## polar orthorhombic (Pca21) Hf0.5Zr0.5O2 with Ca on 9.38% of the cation sites and compensating vacancies on 4.69% of the O sites, stress-free, one quasi-random Zr15Hf14Ca3O61 cell, single domain, axis 1 the long one and 3 along the polarization as counted from fluorite
PBEsol results
remark: not checked against measurements; a more distorted form of the stress-free polar phase is lower; uncertain, as one strain is very soft
piezoelectric charge constant d33: -1.7 pm/V
piezoelectric charge constant d31: 7.5 pm/V
piezoelectric charge constant d32: -7.3 pm/V
piezoelectric charge constant d15: 3.2 pm/V
piezoelectric charge constant d24: 10.8 pm/V

## low-density a-InGaZnO4 (ρ = 5.53 g/cm³), Zn atom (bonded to 4 O; 3.62 Å from the defect) at interstitial H (charge -1; as a hydroxyl; nearest metals Zn at 2.5 Å, Zn at 2.5 Å, Zn at 2.7 Å, Zn at 3.2 Å and Zn at 3.6 Å)
LAK on r²SCAN geometries results
remark: such values missed their lab check; a learned potential made the glass; it may ionize in a larger cell; metals trap two of the electrons, and in HSE06 such forms are almost never as stable as charge +1; includes a lasting rearrangement of the glass
C_Q(⁶⁷Zn): -14.5 MHz

## Ir self-diffusion along the Σ3 (112)[1-10] symmetric tilt grain boundary in fcc Ir
r2SCAN results
remark: this method missed its lab check
Evf of Ir: 1.42 eV
Ir self-interstitial formation energy: 4.09 eV

## O-vacancy defect in an a-In-Zn-O film composition of In:Zn = 1:2 (atomic), avg. over sites
HSE06 results
remark: a learned potential made the glass; not checked against measurements
smallest single-jump barrier for the vacancy to move, charge +2: 0.48 eV

## Si(100)-(2×1), with one H on each dimer atom, etch step H(g) → H (on the site's neighbour Si), with none of the surface's bonds parted (the first reaction of H• near the Si-Si back bond of (*O)(*Si)(*SiH)SiH; O inserted in one of its back bonds), 1.18 nm² cell
r²SCAN+rVV10 results
remark: not checked against measurements
E(product) − E(separated reactants): -0.93 eV

## amorphous In-Ga-Zn oxide (In:Ga:Zn = 2:2:1), H atom (neighbours Ga at 1.58 Å (which has 3 O); nearest O at 2.57 and 2.71 Å) at interstitial H (charge -1; as H on metal; nearest metals Ga at 1.6 Å, In at 2.5 Å, Zn at 3.3 Å, Zn at 3.3 Å and In at 3.3 Å)
r2SCAN results
remark: such values missed their lab check, which had only other elements; a learned potential made the glass; usually not the lowest form at this charge
nuclear quadrupole coupling constant C_Q of ²H: 0.077 MHz
quadrupole asymmetry parameter η: 0.05

## NH3* + O* -> NH2* + OH* on Cu (111)
harmonic transition-state theory on rev-vdW-DF2 results
remark: this method missed its lab check on barriers; a lower minimum lies just before the saddle
common logarithm of the rate constant of the forward reaction in s⁻¹ per site, at 200 °C and unit coverages: 8.2
common logarithm of the rate constant of the forward reaction in s⁻¹ per site, at 300 °C and unit coverages: 9.1
common logarithm of the rate constant of the forward reaction in s⁻¹ per site, at 400 °C and unit coverages: 9.7

## NiYSi3 (Cmmm, No. 65), at the r2SCAN equilibrium geometry, lattice constants ordered a < c < b
PBEsol + Boltzmann transport with a constant mean free path results
remark: the same calculation in r2SCAN missed its lab check; a component's sign depends on the scattering that is assumed; so anisotropic that a polycrystal's value can lie far from the mean
ordinary Hall effect (OHE) coefficient in a weak a-axis magnetic field at 295 K (negative for electrons): -0.710 ×10⁻¹⁰ m³/C
initial slope dρ_H/dB of the ordinary Hall resistivity for B ∥ b at 295 K (negative if electron-like): 4.85 ×10⁻¹⁰ m³/C
ordinary Hall resistivity per unit field ρH/B at 295 K for weak B along c (negative for electron-like conduction): -3.97 ×10⁻¹⁰ m³/C
ordinary Hall effect (OHE) coefficient averaged over orientations at 295 K (weak field, negative for electrons): 0.057 ×10⁻¹⁰ m³/C

## clean (-111) surface of monoclinic ZrO2, ordered monolayer of the phosphonic acid C18H39O3P (R-PO(OH)2 → RPO3H* + H*, R = octadecyl, H* on a surface anion), 1-molecule cell, 2.25 molecules/nm²
optB88-vdW on rev-vdW-DF2 geometries results
remark: this kind of calculation missed its lab check; such changes were mostly too negative; protons moved, so the layer isn't quite the equation's product
ΔΦ (vacuum level shift, no band bending): -1.06 eV

## hydrogen-passivated Si0.5Ge0.5(100)-2×1 surface (one H on each dimer atom), N atom (in C6H18N3Sn; bonded to 2 C and Sn; one of 3 alike) of reacted Sn(NMe2)4 (split into C6H18N3Sn (on Ge) and C2H6N (on Si)), adsorbed at an areal density of 0.82/nm²
PBEsol ΔSCF on r²SCAN+rVV10 geometries results
remark: its lab check passed, but had no case like this; one random arrangement of the alloy; other products may be lower
binding energy Eb of the nitrogen 1s level with respect to the vacuum level of the surface without adsorbates (calibrated to one measured line): 402.44 eV

## α-quartz SiO2(0001) with 9.7 geminal silanols per nm², C atom (in C12H33HfN4; bonded to 3 H and N; 1.6 Å above the adsorbate-free surface's top heavy atom; one of 2 alike) of reacted Hf(NEtMe)4 (turned into C12H33HfN4 (with H from the slab, on O)), coverage 0.70 per nm²
PBEsol ΔSCF on r²SCAN+rVV10 geometries results
remark: not checked against measurements; other products may be lower
EB(C 1s) − EB(C 1s of C bonded to 3 H and one N in gaseous TEMAH): -0.61 eV

## gas-phase dissociation HNiPr2 → NHiPr + iPr, parent molecule: diisopropylamine
ωB97M-V//ωB97X-D3(BJ) results
remark: not checked against measurements
BDE at 0 K: 3.41 eV

## CdZr (P4/nmm, No. 129), r2SCAN-relaxed structure
LAK + Boltzmann transport with a constant relaxation time results
remark: the same calculation in r2SCAN missed its lab check on Hall coefficients for a constant mean free path; a component's sign depends on the scattering that is assumed
ordinary Hall effect (OHE) coefficient in a weak a-axis magnetic field at 295 K (negative for electrons): 6.64 ×10⁻¹⁰ m³/C
ordinary Hall resistivity per unit field ρH/B at 295 K for weak B along c (negative for electron-like conduction): 0.107 ×10⁻¹⁰ m³/C
ordinary Hall effect (OHE) coefficient averaged over orientations at 295 K (weak field, negative for electrons): 4.46 ×10⁻¹⁰ m³/C

## surface decomposition of SiF2I* to SiFI* + F* on the Si termination of CoSi2(111)
optB88-vdW//rev-vdW-DF2 results
remark: not checked against measurements
ΔE of reaction with adsorbates at infinite separation: 0.40 eV

## clean Ru(0001) surface, reaction HfCpCl3 → C5H4Cl3Hf* + H* (by C-H scission; HfCpCl3 = trichloro(cyclopentadienyl)hafnium) at a full inhibitor layer of (dimethylamino)trimethylsilane (bound by SiMe3(NMe2) → SiC5H14N* + ½ H2; 1.9 per nm²), supercell area 1.57 nm², p_gas = 10 Pa
transition-state theory on r²SCAN+rVV10 results
remark: not checked against measurements; from a constrained structure, not a true saddle; the inhibitors move aside, over an unknown barrier; the top may be a constrained point on the way into the layer; with estimated vibrations
base-10 logarithm of the per-site net rate in s⁻¹ at 150 °C, assuming no competing reactions: -6.9
base-10 logarithm of the per-site net rate in s⁻¹ at 250 °C, assuming no competing reactions: -5.9
base-10 logarithm of the per-site net rate in s⁻¹ at 350 °C, assuming no competing reactions: -5.3

## reaction cyclo[CCCHCHCHCH]* → CHCHCHCCCH* on Si-terminated hexagonal MoSi2(10-11)
rev-vdW-DF2 results
remark: this method missed its lab check
activation energy from the adsorbed reactant: 1.86 eV

## hydroxylated w-ZnO(0001) with 5.6 bridging OH nm⁻², reaction BuSH → SBu* + H* (by S-H scission; BuSH = butanethiol), supercell area 1.08 nm², p_gas = 10 Pa
transition-state theory on r²SCAN+rVV10 results
remark: this method missed its lab check on sticking probabilities; includes a rearrangement of the surface; no saddle was found; other bonds change too; the polar slab has an unscreened field; the product can fall back, so it assumes a further step that takes 1 s
base-10 logarithm of the per-site net rate in s⁻¹ at 150 °C, assuming no competing reactions: 4.4
base-10 logarithm of the per-site net rate in s⁻¹ at 250 °C, assuming no competing reactions: 4.2
base-10 logarithm of the per-site net rate in s⁻¹ at 350 °C, assuming no competing reactions: 1.6
base-10 logarithm of the per-site net rate in s⁻¹ at 450 °C, assuming no competing reactions: -0.6

## amorphous Al2O3 with 7.2 OH per nm², reaction BuCCH → C6H9* + H* (by C-H scission; BuCCH = 1-hexyne), 1.11 nm² cell
ωB97M-V//r²SCAN+rVV10 results
remark: r2SCAN+rVV10 missed its lab check on barriers; a lower path may exist; includes a surface proton's move; one patch of a glass that a learned potential made; the slab has a lower form
ΔE‡ (from the adsorbed state): 1.54 eV

## C2 dissociation (C2* → 2 C*) on the mixed Co/Si termination of CoSi(100)
r²SCAN+rVV10//rev-vdW-DF2 results
remark: not checked against measurements; the surface itself rearranges; the slab's lower magnetic state isn't used
ΔE of reaction with adsorbates at infinite separation: 1.43 eV

## AlN (P63mc), interstitial Na at the prismatic stacking fault on (11-20), with a shift of 1/2[1-101], charge +1
PBEsol on r²SCAN geometries results
remark: not checked against measurements
minimum segregation energy over the fault sites (E_seg < 0 when bound): -3.102 eV

## NH3-facilitated water attack on cluster-modeled SiGe (Ge(SiH3)(OH)2-SiH3) with Ge-Si bond rupture in an aqueous medium, plus 3 explicit H2O, etchant conc. 1 M, proceeding associatively
r²SCAN-D4/SMD//B3LYP-D4 results
remark: this method missed its lab check; the change with temperature is unreliable; ωB97M-V's barriers for Ge and SiGe are far above those from measured etch rates
lg(k/s⁻¹) per bond from Eyring theory at 80 °C and c(etchant) = 1 mol/L: -3.6

## Al(CH3)2Cl* + RhCl(CO)2* → Al(CH3)2Cl2* + Rh(CO)2* on RhAl(110) (Al/Rh termination)
r²SCAN+rVV10//rev-vdW-DF2 results
remark: the same calculation in rev-vdW-DF2 missed its lab check; close to its periodic image, so may depend on the cell's size; only an estimate, as no saddle converged; further bonds break past the saddle
activation energy Ea (reference: reactants adsorbed separately): 0.71 eV

## two-atom system of uncharged Mo and I in free space, head-on impact, CM-frame energies, lowest electronic state obtained
scalar-relativistic MP2 results
remark: not checked against measurements
internuclear separation at closest approach for E = 1000 eV: 0.710 Å
internuclear separation at closest approach for E = 3000 eV: 0.510 Å

## tetragonal (P42/nmc) Hf0.5Zr0.5O2 with Co on 6.25% of the cation sites and compensating vacancies on 3.12% of the O sites, stress-free, one quasi-random Hf15Zr15Co2O62 cell
r2SCAN results
remark: not checked against measurements; the tetragonal cell is distorted, and is tetragonal only on average
ε∞ (mean): 4.87